FrK2NbO4 (I-42m), (100) face, 9.7 Å thick layer; HISS; EA 2.1 eV
Ga2BP3 (P3m1), (11-20) surface, 7.3 Å film; GGA-PBEsol; EA 4.5 eV
Cd2Zn2S3Se (R3m), (11-20) surface, 4.0 Å film; r2SCAN+D4; EA 3.5 eV
AgZnPO4 (I-4), (100) surface, 5.1 Å film; DFT-LDA; EA 5.0 eV
SrNiH6 (R-3m), (11-20) face, 9.3 Å thick layer; r²SCAN; EA 3.5 eV
RbZnP (P63/mmc), (11-20) face, 10.1 Å thick layer; r²SCAN; EA 2.1 eV
K2NaBi (P63/mmc), (10-10) face, 4.9 Å thick layer; HSE; EA 1.6 eV
In2S3 (Cmc21), sheet, 2 layers; r2SCAN+D3(BJ); EA 4.9 eV
BaScAuSe3 (P21/m), (010) face, 8.1 Å thick layer; r2SCAN+SOC; EA 3.1 eV
MgGaNO (Pca21), (100) surface, 8.4 Å film; GGA-PBEsol; EA 3.4 eV
K2PdS2 (Cmc21), (010) face, 17.2 Å thick layer; r²SCAN; EA 2.8 eV
TlCuHfS3 (Cmcm), (110) surface, 7.1 Å film; r²SCAN; EA 3.6 eV
Cs2NaScH6 (Fm-3m), (110) face, 9.4 Å thick layer; GGA-PBEsol; EA 2.5 eV
RbKNaSb (F-43m), (110) face, 5.8 Å thick layer; TASK; EA 0.4 eV
lead hafnium oxide (R-3), (11-20) face, 11.3 Å thick layer; GGA-PBEsol; EA 2.7 eV
ZnAs2 (P43212), (001) surface, 19.3 Å film; SCAN+rVV10; EA 3.6 eV
Pb3SnSe4 (P4/mmm), (110) face, 15.1 Å thick layer; SCAN+rVV10; EA 3.8 eV
vanadium(IV) oxide (I4/m), (100) face, 15.0 Å thick layer; HSE (remark: doubtful); EA 6.2 eV
MgYCuP2 (P3m1), (11-20) face, 4.0 Å thick layer; r2SCAN+D3(BJ); EA 2.7 eV
BaAuSbSe3 (P21/m), (010) face, 8.1 Å thick layer; r²SCAN; EA 3.8 eV
Li9BiSb2 (Immm), (001) face, 20.8 Å thick layer; HSE; EA 2.9 eV
Ga3NPSb (P3m1), (11-20) face, 3.7 Å thick layer; r²SCAN; EA 3.5 eV
trigonal dilithium hexafluorozirconate, (10-11) face, 9.5 Å thick layer; r²SCAN; EA 3.2 eV
PdSnSe4, sheet; HISS; EA 5.1 eV